First-principles data

Formula  Symmetry  Case  Method  Remark  Defect formation energy [eV]
In₂Al₄P₅Sb  P3m1, No. 156  neutral Cuᵢ defect, 36-atom host supercell, chemical potentials taken from the elemental phases  PET-OMat-S (machine-learned potential)  -  1.08
ScFe₄Si₂  P4₂/mnm, No. 136  neutral Si(Fe) defect, 28-atom host supercell, chemical potentials taken from the elemental phases  DFT-r2SCAN  doubtful: it includes the strain energy of another functional's geometry  -0.81
Li₂MnF₅  C2/c, No. 15  neutral V(F) defect (next to 2 Li and 2 Mn), 32-atom host supercell, chemical potentials taken from the elemental phases  DFT-PBEsol  -  4.18
Ti₂W₃C₂N₃  P3m1, No. 156  neutral V(N) defect (site 3 of 3), 40-atom host supercell, chemical potentials taken from the elemental phases  DFT-PBEsol  -  3.63
TaNiSi  Pnma, No. 62  neutral Ni(Ta) defect, 24-atom host supercell, chemical potentials taken from the elemental phases  DFT-r2SCAN  -  1.57
LiH₂AsOF₆  Imma, No. 74  neutral V(H) defect, 44-atom host supercell, chemical potentials taken from the elemental phases  DFT-HSE06  doubtful: it includes the strain energy of another functional's geometry  3.32
Ga₃Al₃N₅P  Cm, No. 8  neutral V(N) defect (site 4 of 5), 36-atom host supercell, chemical potentials taken from the elemental phases  DFT-r2SCAN  -  4.91
HfV6Ga6  Immm  neutral Hf-on-V antisite (site 2 of 2), 26-atom cell, from the pure elements  rev-vdW-DF2  doubtful: it includes the strain energy of another functional's geometry  0.83
Sc₂TiZnN  P4/mmm, No. 123  neutral Ti(Zn) defect, 30-atom host supercell, chemical potentials taken from the elemental phases  BLYP  doubtful: it includes the strain energy of another functional's geometry  2.05
Co₃PdNi₂  P6̄m2, No. 187  neutral Co(Pd) defect, 54-atom host supercell, chemical potentials taken from the elemental phases  MACE-MPA-0 (machine-learned potential)  -  -0.45
Sc₂AsSe  P4/mmm, No. 123  neutral As(Se) defect, 32-atom host supercell, chemical potentials taken from the elemental phases  DFT-r2SCAN  -  0.39
Ti7TaC4  R3m  neutral Ti vacancy (site 3 of 3), 24-atom cell, from the pure elements  TM  doubtful: it includes the strain energy of another functional's geometry  4.97
Ge3Sb2SeTe5  Cm  neutral Cu interstitial, 33-atom cell, from the pure elements  MS1  doubtful: it includes the strain energy of another functional's geometry  0.99
Ti₂TaNbC₃  R3m, No. 160  neutral Nbᵢ defect, 28-atom host supercell, chemical potentials taken from the elemental phases  DFT-PBEsol  -  4.97
Y₃Fe₄Si₄  I4̄3m, No. 217  neutral V(Y) defect, 33-atom host supercell, chemical potentials taken from the elemental phases  DFT-r2SCAN  -  3.43
In₂Al₄AsSb₅  P1, No. 1  neutral V(Al) defect (site 3 of 4), 24-atom host supercell, chemical potentials taken from the elemental phases  TM  doubtful: it includes the strain energy of another functional's geometry  2.22